Calculated properties

We ran r2SCAN meta-GGA on NiTmP (space group P6$_{3}$/mmc, No. 194) and found that its states at the Fermi level per eV per atom of its element (Tm 5d) is 0.55, its states at the Fermi level per eV per atom of its element (Ni 3d) is 0.33 and its states at the Fermi level per eV per atom of its element (P 3p) is 0.16.

We ran r2SCAN meta-GGA on Tm3Ru2Ge3 (space group Cmcm) and found that its mean Bader charge (Tm) is 1.57 e, its mean Bader charge (Ru) is -1.04 e and its mean Bader charge (Ge) is -0.87 e.

We ran r2SCAN meta-GGA on Zn$_{7}$Au$_{2}$Zr$_{3}$ (space group R$\bar{3}$m, No. 166) and found that its mean Bader charge (Zr) is 1.33 e, its mean Bader charge (Au) is -1.01 e and its mean Bader charge (Zn) is -0.28 e.

When BiRbGe$_{2}$Cl$_{8}$ (space group P$\bar{1}$, No. 2) is calculated with r2SCAN+rVV10, the energy of formation is -1.24 eV/atom.

We ran r2SCAN meta-GGA on BiZnInF6 (space group P312) and found that its electrons per atom (filled shells, Bi 6s) is 1.9, its band centre from the valence band top (filled shells, Bi 6s) is -8.55 eV, its electrons per atom (filled shells, Bi 6p) is 1.0, its band centre from the valence band top (filled shells, Bi 6p) is -5.18 eV, its electrons per atom (filled shells, Zn 3d) is 10 and its band centre from the valence band top (filled shells, Zn 3d) is -4.59 eV.

We ran r2SCAN meta-GGA on Au$_{2}$Pd$_{15}$La$_{2}$ (space group R$\bar{3}$m, No. 166) and found that its absorption of a small sphere in water (400 to 700 nm) is 16 μm²/μm³ and its absorption of a small sphere in water (700 to 1350 nm) is 5.4 μm²/μm³.

We ran r2SCAN meta-GGA on VGe (space group P2$_{1}$3, No. 198) and found that its interband ε2 (3 eV) is 15 and its interband ε2 (5 eV) is 15.

We ran r2SCAN meta-GGA on SrPt2Sb2 (space group C2/m) and found that its colour CIELAB (L*) is 76, its colour CIELAB (a*) is -1, its colour CIELAB (b*) is 9 and its colour CIELAB (C*) is 9.

We ran r2SCAN+rVV10 on Al$_{2}$InAg$_{3}$Se$_{6}$ (space group I$\bar{4}$, No. 82) and found that its hole mass (in the ab plane) is 1.4 m_e and its hole mass (along c) is 0.90 m_e.

We ran HSE06 hybrid DFT on UYNa$_{2}$Te$_{4}$ (space group P2/m, No. 10) and found that its calculated least direct gap is 0.77 eV.

We ran r2SCAN+rVV10 on Zn$_{2}$SrCs$_{2}$Se$_{4}$ (space group C2/m, No. 12) and found that its energy above hull is 15 meV/atom, its cohesive energy is 3.38 eV/atom and its density is 4.83 g/cm³.

We ran r2SCAN meta-GGA on Ga$_{2}$Ir$_{2}$MgY (space group P$\bar{3}$m1, No. 164) and found that its unscreened plasma energy of free electrons is 3.82 eV, its least unscreened plasma energy over polarisations is 2.01 eV, its lowest plasmon is 17.06 eV, its plasmonic quality −ε1/ε2 at 633 nm is 0.22, its sunlight absorbed by an opaque piece is 42 % and its daylight through a 10 nm film is 26 %.